DFT results

formula  space group  system  functional  shortest Si–S separation, defect charge +2 [Å]  off-center displacement of Si (charge state +2) [Å]
galena (PbS)  Fm-3m  Si incorporated on the Pb sublattice (SiPb)  DD-RSH-CAM  2.12  0.81